DFT results

Crystal  System  Functional  Remark  Result
Se-substituted N dangling bond with two Si back-bonds near the Si3N4/polar GaN interfaces  a-Si3N4/GaN(000-1) N-face, interface 2, 2.5 Å into the a-Si3N4  HISS  one site in one model; not checked against measurements  passivation reaction energy (negative if exothermic) exchanging atoms with trigonal Se and N2 molecules (Fermi level at mid-gap of GaN) -1.17 eV
N dangling bond backed by two Si in which Se replaces the N, near the interface of Si2N2O on Si(001)  at a depth of 0.4 Å in amorphous Si2N2O from interface 1  r2SCAN  one site in one model; the defect moves or rebonds away from this site; not checked against measurements  passivation reaction energy (negative if exothermic) exchanging atoms with trigonal Se and N2 molecules (Fermi level at mid-gap of Si) 1.52 eV